With PBEsol on HSE06 geometries, we obtain for Ti on Hf's site next to interstitial N in monoclinic HfO2 in P21/c (charge 0, spin 1/2, about C1 symmetry, nucleus: Hf with 7 O at 2.05 to 2.54 Å and 1 N at 2.45 Å, 2.45 Å from the atom with the most spin) (remark: hardly checked against measurements for such a metal; this charge is never the stable one; the isotropic part lacks core polarization) an isotropic component of the ¹⁷⁷Hf hyperfine tensor of 9.81 MHz and a dipolar ¹⁷⁷Hf hyperfine coupling constant T (A∥ = a_iso + 2T) of 2.33 MHz. Calculations on Y(Zr)-H(i) in HfZrO4 in Pc, monoclinic (polar orthorhombic phase, Hf and Zr in alternate (001) planes, charge -1, spin 1/2, about C1 symmetry, nucleus: Hf with 7 O at 2.04 to 2.28 Å and 1 H at 2.40 Å, 3.38 Å from the atom with the most spin) with DD-PBE0 on HSE06 geometries (remark: hardly checked against measurements for such a metal; this charge is never the stable one; the isotropic part lacks core polarization) yield an isotropic component of the ¹⁷⁷Hf hyperfine tensor of -8.80 MHz and a dipolar ¹⁷⁷Hf hyperfine coupling constant T (A∥ = a_iso + 2T) of 0.94 MHz.